Simulation summary

With DFT (PBEsol), we obtain for Pt₂GeSi (space group Pmn2₁, no. 31) a formation enthalpy of -0.6 eV atom⁻¹.
With DFT-LDA, we obtain for GaAl₂As₃ (space group Imm2, no. 44) (remark: doubtful: it includes the strain energy of another functional's geometry) a formation enthalpy of -0.4 eV atom⁻¹.
Calculations on CoNi2Si6 (space group P-3m1) with MACE-MPA-0 (machine-learned potential) yield a formation enthalpy of -0.4 eV atom⁻¹.
Calculations on WTe2 (space group Pmn21) with rVV10 (remark: doubtful: it includes the strain energy of another functional's geometry) yield a formation enthalpy of 0.1 eV atom⁻¹. Measurements on it find a formation enthalpy of -38 kJ/mol (single crystal, 298.15 K, fluorine combustion calorimetry).
With DFT (PBEsol), we obtain for Te2GeO6 (space group P21/c) a formation enthalpy of -1.3 eV atom⁻¹.
With SevenNet-l3i5 (machine-learned potential), we obtain for perovskite CaZrS3 (space group Pnma) a formation enthalpy of -1.7 eV atom⁻¹.
With PET-MAD-S 1.6 (machine-learned potential), we obtain for CdHgZnS₃ (space group P3m1, no. 156) a formation enthalpy of -0.7 eV atom⁻¹.
Calculations on Ca₂CuO₃ (space group Immm, no. 71) with MACE-MPA-0 (machine-learned potential) yield a formation enthalpy of -2.3 eV atom⁻¹.
Calculations on HfNiGe₂ (space group Pmn2₁, no. 31) with PET-OMat-S (machine-learned potential) yield a formation enthalpy of -0.4 eV atom⁻¹.
Calculations on MgCdZn2Sn2O8 (space group Pm) with DFT (PBE) yield a formation enthalpy of -1.6 eV atom⁻¹.
Calculations on Mo₂CrWB₁₆ (space group P1̄, no. 2) with MACE-MPA-0 (machine-learned potential) yield a formation enthalpy of -0.2 eV atom⁻¹.
Calculations on SrBiO2Cl (space group Cmcm) with SevenNet-l3i5 (machine-learned potential) yield a formation enthalpy of -2.0 eV atom⁻¹.